| Compound | Case | Method | Length of the Ga-C bond before it breaks [Å] |
|---|---|---|---|
| β2(2×4) reconstruction of otherwise bare GaAs(001) | reaction CH3* → CH3(g) (desorption of a radical) at a surface Ga atom at the trench's edge, next to an unterminated As atom, 2.55 nm² supercell | r2SCAN+rVV10 | 1.96 |